Crystal & Case & Theory & Remark & Solute segregation energy from its most stable site in bulk Ir to the most favourable segregation site (negative for exothermic segregation) [eV] \\
\hline
Al at the Σ5 (310)[001] symmetric tilt grain boundary in fcc Ir & 1.07 solute atoms per nm² & PBEsol & the same calculation in r2SCAN missed its lab check & -0.23 \\